First-principles data

Task: estimate the HSE06 result for the point defect N(i)^0 in monoclinic Cu6LaPd6 [C2/m, no. 12] (26-atom host supercell).
Answer: density of states within about 0.4 eV of the Fermi level 0.267 states/eV per atom

Q: What does HSE06 give for the point defect Ir(i)^0 in tetragonal AgGa4Ir3La2 [P-4m2, no. 115] (30-atom host supercell)?
A: The density of states within about 0.4 eV of the Fermi level is 0.463 states/eV per atom.

Q: What does LDA give for the point defect Ir(Co) in tetragonal Al5CoNb [P4/mmm, no. 123] (1 in every 4 substituted)?
A: The density of states within about 0.4 eV of the Fermi level is 0.500 states/eV per atom.

Task: estimate the HSE06 result for the point defect Se(Te)^0 in rhombohedral In2SeTe [R-3m, no. 166] (28-atom host supercell).
Answer: density of states within about 0.4 eV of the Fermi level 0.420 states/eV per atom

Task: estimate the LDA result for the point defect Cl(Se) in triclinic As3La6Se2Te [P-1, no. 2] (1 in every 6 substituted).
Answer: density of states within about 0.4 eV of the Fermi level 0.395 states/eV per atom

Q: What does vdW-DF2 give for tetragonal As3PPd4Sr2 [P-4m2, no. 115]?
A: The density of states within about 0.4 eV of the Fermi level is 0.562 states/eV per atom.

Q: What does PBEsol give for the point defect V(Ta)^0 in monoclinic CTaTi3 [C2/m, no. 12] (30-atom host supercell)?
A: The density of states within about 0.4 eV of the Fermi level is 1.010 states/eV per atom.

Q: What does mBEEF give for orthorhombic MgRu5Y6 [Immm, no. 71]?
A: The density of states within about 0.4 eV of the Fermi level is 0.574 states/eV per atom.

Q: What does PBEsol give for the point defect Bi(Mn) (12-fold site) in cubic tetramanganese nitride (Mn4N) [Pm-3m, no. 221] (with 12.5% bismuth) (remark: doubtful)?
A: The density of states within about 0.4 eV of the Fermi level is 0.853 states/eV per atom, the spin polarisation near the Fermi level is 24.80 %, the net spin moment of the cell is 0.123 μB and the largest spin moment on one atom is 3.399 μB.

Q: What does r²SCAN give for orthorhombic Fe3S4Tl2 [Ibam, no. 72]?
A: The density of states within about 0.4 eV of the Fermi level is 0.704 states/eV per atom.

Q: What does PBEsol give for hexagonal Pd6Sb2Sn [P-62m, no. 189] (remark: doubtful)?
A: The density of states within about 0.4 eV of the Fermi level is 0.363 states/eV per atom.

Q: What does PBEsol give for orthorhombic Al5Ti6W [Cmmm, no. 65]?
A: The density of states within about 0.4 eV of the Fermi level is 0.837 states/eV per atom.

Q: What does HSE06 give for the point defect Ga(Pb) (site 1 of 2) in rhombohedral NbO6Pb2Zr [R3m, no. 160] (1 in every 8 substituted)?
A: The density of states within about 0.4 eV of the Fermi level is 0.259 states/eV per atom.

Task: estimate the MS-B86bl result for cubic AgCa [Pm-3m, no. 221].
Answer: density of states within about 0.4 eV of the Fermi level 0.651 states/eV per atom

Q: What does LDA (VWN) give for the point defect C(i)^0 in orthorhombic Ag2Cu5Ni [Pmmm, no. 47] (32-atom host supercell)?
A: The density of states within about 0.4 eV of the Fermi level is 0.373 states/eV per atom.

Task: estimate the MS-PBEl result for monoclinic Mo6Ta9V [Cm, no. 8] (short dopant–dopant distance).
Answer: density of states within about 0.4 eV of the Fermi level 0.907 states/eV per atom